According to r²SCAN, Ti₅Si₂N₃ (space group Immm) has a near-Fermi-level density of states (DOS, window half-width ≈ 0.4 eV) of 0.610 states/eV per atom and an ω_max(Γ) of the simulation cell of 681.0 cm^-1.
At the PBEsol level, Ag_{Sn}⁰ (4-fold site) in Ba₂Ag₄Sn₃Ge (space group P4̄m2) (30-atom host supercell) shows a near-Fermi-level density of states (DOS, window half-width ≈ 0.4 eV) of 0.486 states/eV per atom.